Simulation summary

formula & space group & system & method & remark & result \\
\hline
TlHgKCl$_{6}$ & #149 & - & PBEsol & - & volume 30.3 Å³ per atom \\
Sc$_{5}$PSe$_{4}$ & #87 & -0.8% uniaxial strain along [100] & vdW-DF-cx & - & density of states within about 0.2 eV of the Fermi level 0.501 states/eV per atom \\
ScNb3Co8 & R3m & on the lattice of ScZr3Co8 & HSE06 & - & net magnetic moment 1.02 μB per atom \\
PbMn$_{2}$YSi & #107 & on the lattice of YMn2GeSi & r2SCAN & - & net magnetic moment 0.83 μB per atom \\
V2Ti2O7 & Fd-3m & on the lattice of Al2Ti2O7 & PBEsol+DMFT & - & largest lasting moment of a d shell in the paramagnet 1.999 μB; largest instantaneous moment of a d shell 2.182 μB \\
Nb$_{2}$NiSr$_{3}$O$_{9}$ & #164 & - & r²SCAN-L & doubtful: it includes the strain energy of another functional's geometry & formation energy -2.88 eV per atom \\
hcp Al & #194 & +1.6% uniaxial strain along [0001] & r2SCAN & doubtful: the k-mesh, or the interpolation on it, may be too coarse & energy relative to the unstrained cell 2.822 meV/atom; uniaxial stress, positive in tension 2.627 GPa \\
UH2O4 & Cmce, #64 & ε_biax = +3% in the (100) plane & TASK & - & mean electron effective mass 5.02 electron masses \\
Cu6GaSb & Pmm2 & at 15 GPa & r2SCAN & - & lattice constant a 4.118 Å; lattice constant b 5.270 Å; lattice constant c 4.471 Å; density 9.803 g/cm³; mean distance to the nearest neighbour 2.513 Å; shortest distance from Ga to its first shell of neighbours 2.516 Å \\
VC & #187 & - & SCAN & - & density of states within about 0.2 eV of the Fermi level 0.349 states/eV per atom; mean Fermi velocity 3.785 10⁵ m/s; spin polarisation near the Fermi level 9.70 %; largest spin moment on one atom 0.793 μB \\
In$_{2}$NiIr$_{2}$Nb$_{3}$Mg & #38 & - & SevenNet-0 (machine-learned potential) & - & formation energy -0.24 eV per atom \\
OsNb$_{3}$Zr & #160 & - & PET-OMat-S (machine-learned potential) & without LO-TO splitting & highest zone-center phonon frequency 230 cm⁻¹ \\
AgSnAs & C2 & - & r2SCAN & - & density of states within about 0.2 eV of the Fermi level 0.153 states/eV per atom \\
Al$_{4}$InPSb$_{4}$ & #82 & at 0.5 GPa & evGW0@r²SCAN & - & calculated band gap 1.79 eV \\
Ba2AgSbO6 & I4/m & - & PBEsol & doubtful: two programs disagree under PBEsol & hole mass (harmonic mean over directions) 2.232 m_e \\
Pb$_{2}$RhHf$_{6}$ & #189 & +2% uniaxial strain along [0001], other dimensions held & PBEsol & - & calculated band gap 0.00 eV \\